DFT results

Q: What does r²SCAN give for Sc2S3 (space group Fddd, no. 70)?
A: The G is 42 GPa and the Young's modulus is 102 GPa.

Q: What does r²SCAN give for Co4FeTh (space group P-6m2, no. 187)?
A: The mean atomic volume is 14.4 Å^3/atom.

Task: estimate the spin-polarised G0W0@HSE06 result for CuNa2O2 (space group Immm, no. 71) (start: HSE06).
Answer: energy of the lowest unoccupied d state relative to the CBM (G0W0 on HSE06) 1.09 eV

Q: What does r²SCAN give for Nb11O14(AsO4)9 (space group P-4)?
A: The mean atomic volume is 12.7 Å^3/atom.

Q: What does diffusion Monte Carlo on cohesion (with LDA's fixed nodes, against r2SCAN+rVV10) give for ScHSe (space group P-6m2)?
A: The change in cohesive energy on going from DFT to diffusion QMC is -0.20 eV atom⁻¹.

Q: What does r2SCAN+rVV10 give for GeV2Se5 (space group Pm, no. 6) (remark: the magnetic order is undecided)?
A: The total magnetic moment per atom is 0.28 μB per atom.

Q: What does r²SCAN give for B8 MgTe?
A: The K0 is 50 GPa.

Q: What does HSE give for Bi3InO6 (space group R-3)?
A: The calculated E_gap is 3.38 eV.

Q: What does r²SCAN give for ScNi2Si2 (space group I4/mmm)?
A: The K0 is 155 GPa.

Q: What does r2SCAN+rVV10 give for SiTeSe (space group C2/m)?
A: The mean atomic volume is 31.6 Å^3/atom.

Task: estimate the r2SCAN+rVV10 result for MoAl2Te4 (space group P21/m, no. 11).
Answer: mean atomic volume 32.9 Å^3/atom

Q: What does r2SCAN+rVV10 give for SnGaAg3O5 (space group C2/m, no. 12)?
A: The E_f is -1.17 eV atom⁻¹.

Task: estimate the r2SCAN+rVV10 result for ZrCo2Se3 (space group R-3m, no. 166).
Answer: total magnetic moment per atom 0.00 μB per atom

Q: What does r2SCAN+U give for MoIrO6 (space group Pn-3, no. 201)?
A: The E_f is -1.24 eV atom⁻¹.

Task: estimate the r2SCAN+rVV10 result for MgSc2Te4 (space group R-3m).
Answer: E_f -1.27 eV atom⁻¹

Q: What does r²SCAN give for MnAs2 (space group Pnnm, no. 58)?
A: The mean atomic volume is 18.5 Å^3/atom.

Task: estimate the r2SCAN+U result for FeCu6SbO8 (space group C2/m, no. 12).
Answer: mass per unit volume 5.90 g/cc and energy relative to competing phases 74 meV per atom

Task: estimate the r2SCAN+U+rVV10 result for Bi2FePdO6 (space group P21/c).
Answer: total magnetic moment per atom 0.00 μB per atom

Q: What does r²SCAN give for TiCo3B (space group P4/mbm)?
A: The E_f is -0.38 eV atom⁻¹.

Task: estimate the r2SCAN+rVV10 result for TiAu2CuSe4 (space group P2/m, no. 10).
Answer: mass per unit volume 7.74 g/cc, energy relative to competing phases 55 meV per atom, E_coh per atom 3.94 eV atom⁻¹ and DOS at the Fermi level 0.14 per eV per atom

Task: estimate the r2SCAN+U result for BaCu2O3 (space group I41/amd) (remark: not an altermagnet).
Answer: degree of spin polarisation of a current flowing in the best direction 0.00 %, maximum altermagnetic splitting ΔE_max 0.00 eV and mean altermagnetic band splitting 0.000 eV

Task: estimate the r2SCAN+U+rVV10 result for Ni14O13F2 (space group P-3m1, no. 164).
Answer: mean atomic volume 9.3 Å^3/atom

Task: estimate the r²SCAN result for ZnCu2FeSr4Ge4 (space group P3m1, no. 156).
Answer: mass per unit volume 5.14 g/cc, E_coh per atom 3.50 eV atom⁻¹ and DOS at the Fermi level 0.313 per eV per atom

Q: What does r²SCAN give for FeAlSi (space group P4mm)?
A: The E_f is -0.17 eV atom⁻¹.